First-principles data

crystal & system & method & remark & C_Q(⁶⁷Zn) [MHz] \\
\hline
amorphous form of InGaZnO4 & Zn atom (bonded to 4 O; 3.30 Å from the defect) at an O vacancy (charge 0; the missing O was bonded to 1 In and 3 Zn; nearest metals Zn at 1.6 Å, In at 1.7 Å, Zn at 1.8 Å, Zn at 2.8 Å and Zn at 3.3 Å) & HSE06 on r²SCAN geometries & such values missed their lab check; a learned potential made the glass; includes a lasting rearrangement of the glass & 29.8 \\